1. Al4Sb3As in No. 215, Sn-on-Sb substitution, alloy with an ordered atomic arrangement: DD-RSH-CAM (remark: spin-orbit coupling matters here, and is left out; not converged with the cell's size; a charge may not be stable; this method missed its lab check) (0/+) level relative to the valence band maximum 0.09 eV, donor ionization energy (0/+) 1.38 eV
2. 4H-carborundum, complex of a Sc-on-Si substitution and an O interstitial, lowest-energy structure taken separately for each charge: DD-r2SCAN (remark: not checked against measurements) acceptor ionization energy (−/0) 1.34 eV, dε(0/-1)/dP, referenced to the VBM 3 meV/GPa, pressure coefficient of the (0/-1) transition level relative to the conduction band, as depth below the CBM 0 meV/GPa